DFT results

Task: estimate the hybrid DFT (HSE06) result for the Ca-Ni-Zn compound CaNiZn4 in P-6m2.
Answer: theoretical band gap 0.00 eV

Q: What does WC give for zinc-blende cadmium selenide?
A: The theoretical band gap is 0.59 eV.
In the lab, it shows a band gap of 1.7 eV (sphalerite, 300 K, direct).

Task: estimate the DFT (r2SCAN) result for the Cd-La-Sn compound CdLaSn in P6_3/mmc.
Answer: theoretical band gap 0.00 eV

Q: What does HSEsol give for zinc-blende indium(III) nitride?
A: The theoretical band gap is 0.41 eV.
In experiments on InN (F-43m), the band gap is 0.61 eV (zincblende, direct).